1. tungsten diselenide, selenium recoil atom, 2H polytype, bonded to 3 W, 150-atom cell at 0 K, at r2SCAN+rVV10's lattice, kicked along [0.8 -1 0.2 -0.14], 60° from pointing at a bonded neighbour, on a line that passes 1.5 Å from the Se atom 3.0 Å ahead, one trajectory after a recoil of 15.7 eV: DFT-r2SCAN (remark: not checked against measurements; may be off, as a trajectory didn't conserve energy well) trajectory maximum of E<sub>pot</sub> − E<sub>pot</sub>(perfect crystal) 12.23 eV